[r2SCAN meta-GGA] BaCu3Ge2 (space group C2/m): germanium 4p occupation number per atom = 3.5, centre of gravity of the occupied Ge 4p states with respect to the Fermi energy = -2.76 eV
[r2SCAN meta-GGA] Pd3InAl (space group P21/m): reflectivity at 450 nm = 51 %, reflectivity at 550 nm = 56 %, reflectivity at 633 nm = 59 %, reflectivity at 650 nm = 61 %
[r2SCAN meta-GGA] Au3La2Zn6 (space group P-62m): N(E_F) = 0.45 per eV per atom
[r2SCAN meta-GGA] Bi2LaRh3 (space group P2_1/m): plasma frequency = 3.56 eV, rms Fermi velocity ⟨v_F²⟩^(1/2) = 4.28 ×10⁵ m/s, ρλ = 17.6 ×10⁻¹⁶ Ω m², ħω_p,min = 2.34 eV, largest principal value of ω_p = 4.15 eV, ρλ along the most favorable axis = 12.9 ×10⁻¹⁶ Ω m²
[r2SCAN meta-GGA] InLiPdRh (space group F-43m): average volume per atom = 15.0 Å³ per atom
[r2SCAN+rVV10] Al2MnTe4 (space group I-4): Curie–Weiss θ = -28 K
[r2SCAN+U] BiNiO8V2 (space group P-3m1): magnitude of the Ni spin magnetic moment with spin-orbit coupling = 1.75 Bohr magnetons, net spin magnetisation including spin-orbit coupling = 3.00 μB per formula unit
[r2SCAN meta-GGA] CaCu3Al2 (space group Cmcm): plasma frequency = 4.18 eV, rms Fermi velocity ⟨v_F²⟩^(1/2) = 5.62 ×10⁵ m/s, ρλ = 16.9 ×10⁻¹⁶ Ω m², ħω_p,min = 3.98 eV, largest principal value of ω_p = 4.39 eV, ρλ along the most favorable axis = 15.6 ×10⁻¹⁶ Ω m²
[r2SCAN+U shifted to the HSE06 gap] Ba2O6TaTi (space group Immm): RI (long-wavelength limit) = 2.24, high-frequency dielectric constant = 5.02, refractive index at a wavelength of 589 nm = 2.50, double refraction at long wavelengths = 0.050, birefringence at a wavelength of 589 nm = 0.144, absorption threshold for vertical transitions at α = 1 μm⁻¹ = 1.90 eV
[r2SCAN meta-GGA] Al2FeRh4Zn (space group P4/mmm): mean imaginary dielectric constant ε₂ due to interband transitions at wavelengths of 800 to 2500 nm = 22
[HSE06 hybrid DFT] Mn3O24P6Sn (space group P1): largest sphere-integrated Mn moment magnitude = 2.58 Bohr magnetons, largest sphere-integrated O moment magnitude = 0.20 Bohr magnetons
[r2SCAN meta-GGA] PPtZr (space group P-6m2): minimum Pt–P interatomic distance = 2.31 angstrom, minimum Zr–Pt interatomic distance = 2.95 angstrom